crystal  case  functional  remark  result
shorted parallel-plate capacitor made of (0001)-oriented WZ AlN and (111)-oriented, nitrogen-terminated NbN electrodes  8 cation layers, rock-salt NbN strained to match the film, abrupt interfaces, single domain, layers numbered along the polarization direction  r²SCAN+rVV10  not checked against measurements; an electrode reconstructed  mean net Bader charge on the cations of cation layer 7 2.40 e; mean net Bader charge on the cations of cation layer 8 2.40 e
amorphous indium-zinc oxide (1:2 In:Zn)  Zn atom (bonded to 4 O; 2.05 Å from the defect) at an O vacancy holding one H (charge -1; as H on metal; the missing O was bonded to 2 In and 2 Zn; nearest metals Zn at 1.9 Å, Zn at 2.0 Å, In at 2.2 Å, In at 2.4 Å and Zn at 3.3 Å)  HSE06 on r²SCAN geometries  such values missed their lab check; a learned potential made the glass; it may ionize in a larger cell; metals trap two of the electrons, and in HSE06 such forms are almost never as stable as charge +1  electric quadrupole interaction constant C_Q(⁶⁷Zn) -28.4 MHz